[rev-vdW-DF2//r2SCAN+rVV10] bare W(110), reaction Ta(NtBu)(NMe2)3 → C10H26N4Ta* + H* (by C-H scission; Ta(NtBu)(NMe2)3 = (tert-butylimido)tris(dimethylamido)tantalum), 1.13 nm² cell (remark: not checked against measurements): reaction energy with the products still adsorbed and the surface annealed, referenced to the separated reactants = -5.08 eV
[rev-vdW-DF2] CH2C(O)CHC(CH)O + O → CH2C(O)CHC(C)O + OH reaction with all species adsorbed on Mo(321) (remark: not checked against measurements): energy of reaction with all species adsorbed separately = 0.16 eV
[r2SCAN+rVV10] AlN(0001) with 3/4 ML NH2 and 1/4 ML NH3 on the top-layer Al atoms, reaction N-H* + Mo(cht)(CO)3 → N-Mo(CO)3(cht·H)* (Mo(cht)(CO)3 = tricarbonyl(cycloheptatriene)molybdenum), 1.00 nm² cell (remark: not checked against measurements; the polar slab has an unscreened field): reaction energy with the products still adsorbed and the surface annealed, referenced to the separated reactants = 1.17 eV
[r2SCAN+rVV10//rev-vdW-DF2] transfer of one H atom from adsorbed Cp to the Al-terminated Al3Ta(110) surface to leave adsorbed cyclo[CCHCHCHCH] (remark: not checked against measurements): energy of reaction with all species adsorbed separately = 0.96 eV